Calculated properties

FeAlP2S6, two-dimensional (2D) nanosheet / DFT (PBEsol) (remark: doubtful: the gap is so narrow that the bands may be crossed or inverted) / theoretical energy band gap: 0.08 eV
Ga2Te5 (digallium pentatelluride) (space group I4/m) / RPBE / bulk modulus K: 15 GPa
delafossite CuYO2 (space group R-3m), uniaxial [0001] strain of +0.5% / DFT (PBE) (remark: without LO-TO splitting) / highest Γ-point phonon frequency: 645 cm⁻¹
Cd2Mn6CN (space group P4/mmm) / DFT (PBE) / unit cell dimension a: 4.017 Å / lattice constant c: 8.060 Å / ρ: 7.411 g cm⁻³ / mean nearest-neighbour distance: 2.174 Å